r²SCAN+SOC run on Ga4GeSb2Te (I-42m), Al substituting for Ga, 1 in 16 (remark: doubtful: it includes the strain energy of another functional's geometry) finished: substitution energy E_sub = -0.1 eV
r²SCAN+rVV10 run on Pb3O4 (P42/mbc), Mn substituting for Pb (3-fold site), 1 in 12 finished: substitution energy E_sub = -0.4 eV
LDA run on tetragonal CaNiAgGe (calcium nickel silver germanide) (P4/nmm), point defect Ga_Ge, 1 in every 8 substituted (remark: doubtful: it includes the strain energy of another functional's geometry) finished: substitution energy E_sub = 0.2 eV
SevenNet-0 (machine-learned potential) run on Cu2CdGeS2Te2 (Fmm2), As substituting for S, 1 in 8 finished: substitution energy E_sub = 0.7 eV
HSE06 run on orthorhombic In4Al3As7 (indium aluminum arsenide) (Imm2), point defect Ge_As (next to 3 Al and 1 In), 1 in every 14 substituted finished: substitution energy E_sub = 2.1 eV
AM05 run on orthorhombic Au7CuIn2Sb2 (gold copper indium antimonide) (Fmmm), point defect Ag_Au (6-fold site), 1 in every 14 substituted (remark: doubtful: it includes the strain energy of another functional's geometry) finished: substitution energy E_sub = 0.5 eV
r2SCAN run on tetragonal intermetallic Ba2Al (I4/mmm), point defect Hg_Al, 1 in every 9 substituted (remark: doubtful) finished: substitution energy E_sub = -1.1 eV
PBEsol run on rhombohedral Mn2FeTaO6 (manganese iron tantalum oxide) (R3), point defect Ag_Mn (site 1 of 2), 1 in every 8 substituted finished: substitution energy E_sub = 2.0 eV
PET-OMAD-S (machine-learned potential) run on tetragonal intermetallic Nb3Au2 (I4/mmm), point defect Li_Au, 1 in every 10 substituted finished: substitution energy E_sub = 0.5 eV
PET-MAD-S 1.6 (machine-learned potential) run on Cr3Si-type Nb3Al, point defect Cu_Nb, 1 in every 24 substituted finished: substitution energy E_sub = 0.7 eV
HSE06 run on Ag4Al3 (I4mm), Sn substituting for Al (site 3 of 3), 1 in 15 finished: substitution energy E_sub = 0.6 eV
r2SCAN run on Ni8In2Bi (P4/mmm), Co substituting for Ni (site 2 of 3), 1 in 32 finished: substitution energy E_sub = 0.3 eV
SevenNet-0 (machine-learned potential) run on SrYCuS3 (Cmcm), Sc substituting for Y, 1 in 6 finished: substitution energy E_sub = 0.5 eV
HSE06 run on hexagonal V3S4 (vanadium sulfide) (P63/m), point defect Br_S (4-fold site), 1 in every 16 substituted (remark: doubtful: it includes the strain energy of another functional's geometry) finished: substitution energy E_sub = 0.6 eV
PBEsol+SOC run on trigonal Sc3AsS2 (P-3m1), point defect Si_As, 1 in every 4 substituted finished: substitution energy E_sub = 1.4 eV
PBEsol run on YTaN2 (P63/mmc), Gd substituting for Y, 1 in 8 finished: substitution energy E_sub = 0.2 eV
PBEsol run on bridgmanite (MgSiO3) (Pnma), In substituting for Mg, 1 in 8 finished: substitution energy E_sub = 6.2 eV
SevenNet-l3i5 (machine-learned potential) run on orthorhombic Nb5Si3 (niobium silicide) (Fmmm), point defect Zn_Nb (site 3 of 3), 1 in every 20 substituted finished: substitution energy E_sub = 1.6 eV
GAM run on monoclinic NbVSb4 (niobium vanadium antimonide) (Cm), point defect Ta_Nb, 1 in every 6 substituted (remark: doubtful: it includes the strain energy of another functional's geometry) finished: substitution energy E_sub = 0.5 eV
rev-vdW-DF2 run on PtPdTe2Se2 (Pc), Br substituting for Te (next to 1 Pd, 2 Pt and 1 Se), 1 in 8 (remark: doubtful: it includes the strain energy of another functional's geometry) finished: substitution energy E_sub = 0.0 eV
r2SCAN run on monoclinic Bi3InS6 (bismuth indium sulfide) (Cm), point defect Se_S (site 3 of 6), 1 in every 18 substituted (remark: doubtful: it includes the strain energy of another functional's geometry) finished: substitution energy E_sub = 0.0 eV
HSE06 run on tetragonal Nb5Te4 (niobium telluride) (I4/m), point defect La_Nb (12-fold site), 1 in every 15 substituted finished: substitution energy E_sub = 1.8 eV
BEEF-vdW run on hexagonal HfZrNb2N4 (hafnium zirconium niobium nitride) (P-6m2), point defect C_N (next to 3 Nb and 3 Zr), 1 in every 16 substituted finished: substitution energy E_sub = 1.2 eV
PBEsol run on Mn2CoAl (F-43m), Rh substituting for Co, 1 in 8 (remark: doubtful) finished: substitution energy E_sub = -0.4 eV
r2SCAN run on orthorhombic CaZn2Sb2 (calcium zinc antimonide) (Amm2), point defect Sn_Sb (8-fold site), 1 in every 12 substituted finished: substitution energy E_sub = 0.9 eV
r2SCAN run on tetragonal Y2Ir4CuP3 (yttrium iridium copper phosphide) (P-4m2), point defect Te_P (4-fold site), 1 in every 12 substituted finished: substitution energy E_sub = 1.7 eV
PBEsol run on tetragonal LaNbPO (P4/nmm), point defect S_O, 1 in every 8 substituted finished: substitution energy E_sub = 4.3 eV
LDA run on Sc2Pt3CuSi4 (P-4m2), Ag substituting for Pt (12-fold site), 1 in 12 (remark: doubtful: it includes the strain energy of another functional's geometry) finished: substitution energy E_sub = 1.8 eV
GAM run on monoclinic Ga3Al2P3Sb2 (Cm), point defect S_P (site 2 of 2), 1 in every 9 substituted (remark: doubtful: it includes the strain energy of another functional's geometry) finished: substitution energy E_sub = 0.5 eV
PBEsol run on CdCN2 (R-3m), Al substituting for C, 1 in 16 finished: substitution energy E_sub = 2.5 eV
PBEsol run on monoclinic SbSI (C2/m), point defect Te_I, 1 in every 12 substituted (remark: doubtful: it includes the strain energy of another functional's geometry) finished: substitution energy E_sub = 1.6 eV
PBEsol run on triclinic Ag2VAsO6 (P-1), point defect P_As, 1 in every 4 substituted finished: substitution energy E_sub = -3.8 eV